Calculated properties

(11-20)-oriented Al2Ga2N3P surface [P3m1], 8.3 Å thick layer / PBE / specific surface energy 0.8 J m-2
wurtzite GaSb [P63mc], (10-10) surface, 7.6 Å film / r2SCAN / specific surface energy 0.5 J m-2
(110)-oriented PbGe surface [F-43m], 6.8 Å thick layer / r2SCAN (remark: doubtful: it includes the strain energy of another functional's geometry) / specific surface energy 0.6 J m-2
(110)-oriented SnNiCuAg surface [F-43m], 6.5 Å thick layer / PBEsol / specific surface energy 1.1 J m-2
(11-20)-oriented Ga3ScC3 surface [P-6m2], 5.1 Å thick layer / LDA (remark: doubtful: it includes the strain energy of another functional's geometry) / specific surface energy 1.0 J m-2
(11-20)-oriented ZnHgTe2 surface [R3m], 4.4 Å thick layer / PBE (remark: doubtful: it includes the strain energy of another functional's geometry) / specific surface energy 0.2 J m-2
LiNiO6I [P312], (11-20) surface, 7.5 Å film / vdW-DF2 (remark: doubtful: it includes the strain energy of another functional's geometry) / specific surface energy 1.2 J m-2
(11-20)-oriented MoWN2 surface [P3m1], 4.3 Å thick layer / LDA / specific surface energy 1.8 J m-2